## Al vacancy near the interface of Al0.5Ga0.5N strained in-plane to the GaN(0001) lattice, 3.5-Å depth in Al0.5Ga0.5N relative to interface 2, where Al0.5Ga0.5N meets the (000-1) N-face of GaN, 4 bonds to N
HSE06 results
remark: one site in one model; the defect moves or rebonds away from this site
M_tot (spin) for charge state +3: 0.00 Bohr magnetons
shortest distance between N atoms on opposite sides of the vacancy, charge state +3: 1.26 Å

## arsenic-doped CdTe (F-43m) with a dopant concentration of 4.5×10²⁰ atoms/cm³ (3.12% of the tellurium replaced), periodic dopant array, charge state q = 0, cell fixed to the undoped r2SCAN+rVV10 lattice, no SOC
LAK on r2SCAN geometries results
remark: not checked against measurements
ratio of doped to pristine band group velocity at the Fermi level, with supercell folding corrected for: 0.98
fraction of spectral weight remaining in the unfolded band at the Fermi surface (FS): 87 %
site-projected band weight on As (Fermi surface): 7.4 %
pre-doping band weight on the replaced atom at EF: 2.6 %

## regular Hf-O bond near the interface of amorphous HfO2 on monolayer MoS2, 2.1 Å into the amorphous HfO2 from interface 1, total charge 0, reaction: Hf-O + HF → Hf-F + H-O
HSE06+D3(BJ) results
remark: one path at one site in one model; the start was held apart, and is no minimum; not checked against measurements
EIS relative to neutral site + HF(g): 0.27 eV

## Ga_Hf point defect close to the interface of amorphous HfO2 on amorphous InGa3Zn2O8, at a depth of 1.9 Å in amorphous HfO2 from interface 1, 6-fold coordinated by O
HISS results
remark: one site in one model; involves a charge at which the stack's own anions bond to each other; not converged with the cell's size; the same calculation in HSE06 missed its lab check
Fermi level above the amorphous InGa3Zn2O8 VBM at which charge states +1 and -1 have equal formation energy: 2.32 eV

## gaseous GaMe(OH), name: hydroxo(methyl)gallium
G0W0@ωB97X-D3(BJ)//ωB97X-D3(BJ) results
remark: not checked against measurements
IE of occupied level 1, numbered from the top with degenerate levels merged: 7.8 eV
IE of occupied level 2, numbered from the top with degenerate levels merged: 10.9 eV
IE of occupied level 3, numbered from the top with degenerate levels merged: 11.4 eV
IE of occupied level 4, numbered from the top with degenerate levels merged: 11.6 eV
IE of occupied level 5, numbered from the top with degenerate levels merged: 12.6 eV
IE of occupied level 6, numbered from the top with degenerate levels merged: 13.3 eV

## orthorhombic (oIII, Pca2_1) HfO2 with 3.12% of its oxygen sites left vacant without charge compensation, film normal (001), -2% biaxial strain, Hf32O62 supercell, collective polarization reversal through Pbcm (No. 57), oxygen crossing the cation planes
PBEsol results
remark: the same calculation in r2SCAN+rVV10 missed its lab check; real films switch at far lower fields
theoretical intrinsic coercivity from the steepest slope of the polarization-reversal path, forward: 20.7 MV/cm
intrinsic coercive field for backward switching, from the steepest slope of the energy path: 20.6 MV/cm

## tetragonal ordered Ga0.5Al0.5Sb in P-4m2, substitutional Ta impurity at the Al site (Ta_Al), alloy with an ordered atomic arrangement
DD-RSH-CAM results
q_max (stable charge states): 1 e
lowest stable charge state: 0.00 e

## bare Al(111), surface Al atom (bonded to 8 Al, and to W of the adsorbate; 0.1 Å below the adsorbate-free surface's top heavy atom) beside the adsorbed product of the step WCl4* → WCl3* + Cl* (earlier: WCl5 dissociates at its bond to Cl), coverage 0.91 per nm²
r2SCAN ΔSCF on r2SCAN+rVV10 geometries results
remark: its lab check passed, but had no case like this; the product may have lower forms
Al 2p3/2 BE (vs. EF, one-point calibration to experiment): 72.24 eV
binding energy offset of the aluminum 2p3/2 photoemission peak from the substrate's own peak: -0.41 eV
initial-state contribution to the substrate-referenced aluminum 2p3/2 binding-energy shift: -0.50 eV
final-state term of ΔEB(Al 2p3/2) relative to the substrate peak: 0.09 eV

## monoclinic ZrO2(-111) ALD starting surface with 4.5 bridging hydroxyls (OH) per nm², reaction O-Zr(C5H5)(NMe2)2* + OH → O-Zr(C5H5)(NMe2)(OH)* + NMe2 (ligand's substitution by a radical; following O-H* + ZrCp(NMe2)3 → O-Zr(C5H5)(NMe2)2* + HNMe2; the grafted Zr is bonded to two O of the surface), slab model with a 1.33 nm² lateral cell
RPBE//r2SCAN+rVV10 results
remark: not checked against measurements
energy of reaction between isolated reactants and isolated products: -2.82 eV

## CH3CHCHC(CH3)O on η2-CuAl(001) with mixed Al/Cu termination (cell axes ordered b < c < a)
RPBE//rev-vdW-DF2 results
remark: the same calculation in rev-vdW-DF2 missed its lab check on binding energies
G_ads (harmonic), 10 Pa, 200 °C: -0.12 eV
G_ads (harmonic), 10 Pa, 300 °C: 0.18 eV
G_ads (harmonic), 10 Pa, 400 °C: 0.48 eV

## HCHO* → HCO* + H* on Ru(0001) with 1.3 2,3-dimethylbutadiene molecules per nm² preadsorbed, 1.59 nm² cell, dmbd: 2,3-dimethylbutadiene
r2SCAN+rVV10//rev-vdW-DF2 results
remark: the same calculation in rev-vdW-DF2 missed its lab check on clean surfaces' barriers
energy barrier for the surface reaction from the adsorbed initial state: 0.14 eV

## H_i in amorphous InGaZnO4 with a low mass density of 4.75 g/cm³, independent structural model 4 with 168 atoms
r2SCAN + transition-state theory results
remark: a learned potential made the glass; the activation energy is too high, to judge by measurements
log D (base 10, D in cm²/s) for the +1 charge state at 100 °C: -15.8
log D (base 10, D in cm²/s) for the +1 charge state at 200 °C: -12.8
log D (base 10, D in cm²/s) for the +1 charge state at 300 °C: -10.9
log D (base 10, D in cm²/s) for the +1 charge state at 400 °C: -9.5

## pristine NiSi(010) in the Pnma setting with b as the smallest lattice parameter, In atom (bonded to Cl, and to Si of the surface) of intact adsorbed InCl3, surface coverage 0.89 nm⁻²
PBEsol ΔSCF on r2SCAN+rVV10 geometries results
remark: not checked against measurements; the thin slab distorts; the surface is metastable, as it has a lower form; partly dissociated, with a bond stretched by over 18%; at best metastable, as a reacted form is lower
XPS chemical shift of In 3d5/2 vs. In bonded to 3 Cl in InCl3(g) (adsorbate-free surface work function added): -4.09 eV

## abstraction reaction IrH(PF3)4 + Cl → Ir(PF3)4 + HCl in the gas phase
ωB97X-D3(BJ) results
entropy of activation at 298 K with respect to the free reactants (doublet channel, 1 bar standard state): -121.1 J/(mol K)
ZPE(TS) − ΣZPE(isolated reactants) for the doublet path: -5.0 kJ/mol

## bare W(110), surface W atom (bonded to 10 W, and to Cl and Ti of the adsorbate; 0.1 Å above the adsorbate-free surface's top heavy atom; one of 3 alike) beside the adsorbed product of the step TiCl4 → TiCl3* + Cl*, coverage 0.88 per nm²
r2SCAN+rVV10 results
remark: the product may have lower forms
shortest W–W bond: 2.71 Å
longest W-W bond distance: 3.24 Å
distance from surface W to the bonded Cl atom of the adsorbate: 2.51 Å
distance from surface W to the bonded Ti atom of the adsorbate: 2.97 Å

## zero-bias MIM junction of FE HfO2(111) (Pca2_1) with Ru(0001) on both sides, 6 cation planes thick, hcp Ru strained to fit the film, abrupt single-domain model, polarization counted from cubic fluorite, with 1 O added for each outermost cation at its top interface, polarized away from the top interface
LDA on r2SCAN+rVV10 geometries results
remark: not checked against measurements
Ez in the film (+z along the out-of-plane polarization): -3.8 MV/cm

## F-terminated α-Al2O3(0001) (10.2 F/nm²), reaction Al* + 3 F* + CH4(g) → Al vacancy + AlF2(CH3)(g) + HF(g) at a top Al atom (originally bonded to 3 F and 3 O), on a reconstructed surface, cell area 1.37 nm²
rev-vdW-DF2//r2SCAN+rVV10 results
remark: r2SCAN+rVV10 missed its lab check on which materials etch; the surface has many rebuilt forms, and lower ones may exist
energy change of the overall reaction per etched atom: 5.75 eV

## an extra Sc atom in fluorosilicate glass (SiOF) with 7% F, charge +2, Fermi level at mid-gap, mean over cells' lowest sites
r²SCAN results
remark: not checked against measurements; the glass is a bond-switching model
insertion energy relative to bulk Sc: 0.24 eV
E_sol (ref. free Sc atom): -3.77 eV

## (2×1)-reconstructed Si(100) surface with each dimer atom capped by a single Br, etch step (*Si)2SiBr2 + H2O(g) → (*Si)SiBr2(OH) + *SiH (H2O breaking the Si-Si back bond; once the site has reacted with 1 Br2), simulation box with 1.18 nm² in-plane area
RPBE//r2SCAN+rVV10 results
remark: not checked against measurements; includes the strain of a crowded layer; one ligand starts as a bridge to another atom; other bonds change too
ΔE (separated reactants → product): -0.69 eV

## bare (110) surface of rutile GeO2, etch step *Ge + *OH + HCl(g) → *Ge-Cl + H2O(g) (HCl turning OH into H2O; once the site has reacted with 1 HCl), simulation box with 1.07 nm² in-plane area
transition-state theory on r2SCAN+rVV10 results
remark: not checked against measurements; sensitive to the slab's thickness; the products lie above the transition state
log₁₀[k(25 °C)/s⁻¹] for reaction from the adsorbed complex: 11.4
log₁₀[k(250 °C)/s⁻¹] for reaction from the adsorbed complex: 11.6
log₁₀[k(600 °C)/s⁻¹] for reaction from the adsorbed complex: 11.8

## orthorhombic Ni2Si in Pnma, free-standing 0.76 nm diameter [001] nanowire, 30 atoms per unit cell, composition Ni20Si10
RPBE on rescaled r2SCAN geometries results
remark: not checked against measurements
excess energy with respect to bulk at 0 K: 0.658 eV atom⁻¹
excess energy per unit nominal surface area at 0 K: 1.81 J/m²

## substitutional Zr at a site 1.8 Å below the Cu(100) surface
rev-vdW-DF2 results
remark: this method missed its lab check on pure metals
formation energy of substitutional Zr on the Cu site (referenced to the elemental solids): 0.17 eV
segregation energy ΔE_seg referenced to a like site 5.4 Å beneath the surface (negative values favour this site): -0.13 eV

## tetragonal HfAl3 in I4/mmm, Strukturbericht D0_22
PBEsol + non-self-consistent spin-orbit coupling on rescaled r2SCAN geometries results
remark: not checked against measurements
bulk ballistic G/A along [11-1] (T = 300 K): 0.480 ×10¹⁵ S/m²

## Ir(111) (clean surface), ordered monolayer of the alkyne C12H5F17 (R-C≡CH → RCC* + ½ H2, R = 1H,1H,2H,2H-perfluorodecyl), surface density 2.24 molecules per nm², 1 in each cell
rev-vdW-DF2 results
remark: not checked against measurements
work function of the unfunctionalized surface: 5.79 eV

## a-InGaO (In:Ga = 3:1), O atom (bonded to 2 In and 1 Ga; 3.07 Å from the defect) at interstitial H (charge -1; as H on metal; nearest metals In at 1.9 Å, In at 2.0 Å, Ga at 2.7 Å, In at 3.2 Å and In at 3.2 Å)
r²SCAN results
remark: not checked against measurements; a learned potential made the glass; usually not the lowest form at this charge; includes a lasting rearrangement of the glass; without the cell's charged background, about 0.2 eV higher per unit of positive charge; with the core hole its sign may differ
O 1s BE shift (initial state only) vs. mean O BE of the defect-free film: 0.12 eV
O 1s binding energy shift without final-state effects, relative to the same atom in the absence of the defect: -0.07 eV

## (0001) surface of β-Si3N4 covered with NH2 (6.0 nm⁻²) and NH (6.0 nm⁻²), reaction Ta-N-H* + TaCl5 → Ta-N-TaCl4* + HCl (next cycle's ligand exchange; following N-H* + TaCl5 → N-TaCl4* + HCl and then N-TaCl4* + NH3 → N-TaCl3(NH2)* + HCl and then N-TaCl3(NH2)* + NH3 → N-TaCl2(NH2)2* + HCl and then N-TaCl2(NH2)2* + NH3 → N-TaCl(NH2)3* + HCl and then N-TaCl(NH2)3* + NH3 → N-Ta(NH2)4* + HCl; the grafted Ta is bonded to one NH of the surface), simulation box cross-sectional area: 1.50 nm2
RPBE//r2SCAN+rVV10 results
remark: not checked against measurements
ΔE_ads of the pre-reaction complex (negative when bound): -0.68 eV
E(separated products) − E(separated reactants): 0.05 eV
overall reaction energy at the most favourable site found (isolated reactants → isolated products): -0.15 eV
pre-desorption reaction energy E_rxn (vs. separated reactants): 0.01 eV
gaseous product desorption energy: 0.04 eV

## amorphous SiO2 with 4.1×10¹⁴ F atoms/cm², ligand transfer F* + Zn(CH3)2 → CH3* + ZnF(CH3), which hands CH3 to a top Si atom (originally bonded to 3 O and 1 F), periodic surface cell, 1.45 nm² in area
rev-vdW-DF2//r2SCAN+rVV10 results
remark: r2SCAN+rVV10 missed its lab check on barriers; one patch of a glass that a learned potential made; the surface is metastable, as it has a lower form
activation barrier relative to the adsorbed state: 1.54 eV
energy of the TS referenced to the separated reactants: 1.23 eV
reverse activation barrier relative to the adsorbed products: 1.38 eV
largest cumulative energy rise from any state to a later one on the reaction and desorption pathway: 1.54 eV

## a-InGaO (In:Ga = 1:1), O atom (bonded to 1 In and 2 Ga; to 2 In and 2 Ga without the defect; 4.00 Å from the defect) at interstitial H (charge -1; as a hydroxyl; nearest metals Ga at 2.6 Å, In at 2.7 Å, In at 2.9 Å, In at 2.9 Å and Ga at 2.9 Å)
HSE06 on r2SCAN geometries results
remark: such values missed their lab check; a learned potential made the glass; metals trap two of the electrons, and in HSE06 such forms are almost never as stable as charge +1
¹⁷O quadrupolar coupling constant C_Q: 4.19 MHz

## trigonal HfS2 in P-3m1, 1T polytype, uniaxial tension along [10-10], all other stress components relaxed
r2SCAN+rVV10 results
remark: not checked against measurements; in r2SCAN+rVV10 an instability sets in before the peak
engineering strain at the peak of the tensile stress–strain curve: 22.5 %

## hexagonal MoC in P-6m2, substitutional Ir impurity at the C site (Ir_C)
RPBE on r2SCAN geometries results
remark: not checked against measurements; may not be converged with the cell's size
heat of solution of iridium (references: bulk Ir, diamond-phase carbon): 6.56 eV

## gaseous Si(NC4H8), name: (pyrrolidino)silicon
G0W0@ωB97X-D3(BJ)//ωB97X-D3(BJ) results
remark: not checked against measurements
IE of occupied level 1, numbered from the top with degenerate levels merged: 6.6 eV
IE of occupied level 2, numbered from the top with degenerate levels merged: 9.5 eV
IE of occupied level 3, numbered from the top with degenerate levels merged: 9.9 eV
IE of occupied level 4, numbered from the top with degenerate levels merged: 10.7 eV
IE of occupied level 5, numbered from the top with degenerate levels merged: 12.1 eV
IE of occupied level 6, numbered from the top with degenerate levels merged: 12.5 eV

## adsorbate-free Ta (110) facet, Cl atom (bonded to Si, and to 3 Ta of the surface) of intact adsorbed SiMe3Cl, surface coverage 0.81 nm⁻²
PBEsol ΔSCF on r2SCAN+rVV10 geometries results
remark: not checked against measurements; at best metastable, as a reacted form is lower
core-level Cl 2p3/2 binding-energy shift (relative to Cl bonded to Si in gaseous SiMe3Cl, after adding the adsorbate-free surface's work function): 0.44 eV